DFT results

A sheet of MgSb2F8 [C2/m, #12] (layer count 1) was studied in SCAN+rVV10 (remark: doubtful: it includes the strain energy of another functional's geometry), where its formation energy equals -2.80 eV per atom.
Within HSE06, Pd5AuAl6 [P2/m] (remark: doubtful: it includes the strain energy of another functional's geometry) is found to have a formation energy of -0.93 eV per atom.
AgPd2Sb [Fm-3m, #225] was studied in r2SCAN+SOC, where its formation energy equals -0.29 eV per atom.
ScBiTe3 [R3m, #160] was studied in rev-vdW-DF2, where its formation energy equals -0.35 eV per atom.
Within r2SCAN+D3(BJ), ReMo3WS10 [Cm, #8] is found to have a formation energy of -0.92 eV per atom.
Within r2SCAN, M'-type TaLuO4 is found to have a formation energy of -3.55 eV per atom.
ordered Mg0.5Zn0.5Si0.5Ge0.5P2 [I-4, #82] was studied in LDA (remark: doubtful: it includes the strain energy of another functional's geometry), where its formation energy equals -0.30 eV per atom.
ordered Rb0.5Li0.5Cl [Cmcm, #63] was studied in r2SCAN+D4+SOC (remark: doubtful: it includes the strain energy of another functional's geometry), where its formation energy equals -2.19 eV per atom.